Simulation summary

When gaseous LaEt3 (name: triethyllanthanum) is calculated with ωB97M-V//ωB97X-D3(BJ), the La 6s character of the excess-electron orbital in the relaxed anion is 44 %, the La 5d character of the excess-electron orbital in the relaxed anion is 27 %, the weight of the relaxed anion's excess-electron orbital outside the span of the occupied free-atom shells is 25 % and the excess-electron orbital RMS radius (optimised anion) is 3.1 Å.

We ran ωB97M-V//ωB97X-D3(BJ) on gaseous La(NH2)(NEtMe)2 (name: amidobis(ethylmethylamido)lanthanum) and found that its La 6s character of the excess-electron orbital in the relaxed anion is 43 %, its La 5d character of the excess-electron orbital in the relaxed anion is 19 %, its weight of the relaxed anion's excess-electron orbital outside the span of the occupied free-atom shells is 34 % and its excess-electron orbital RMS radius (optimised anion) is 3.4 Å.